Calculated properties

PET-OMAD-S (machine-learned potential) gives L12 SnPt3 (at 9 GPa) (remark: without LO-TO splitting) a highest-frequency Γ mode without LO–TO splitting of 192 cm-1.
PET-OMAD-S (machine-learned potential) predicts that AlB2-type vanadium diboride (uniaxially strained by +1.5% along [11-20]) (remark: without LO-TO splitting) has a highest-frequency Γ mode without LO–TO splitting of 921 cm-1.